| crystal | space group | method | remark | maximum zone-center phonon frequency (no LO-TO splitting) [1/cm] |
|---|---|---|---|---|
| Br6Cs2MnSr | P-3m1 | GGA-PBEsol | without LO-TO splitting | 199 |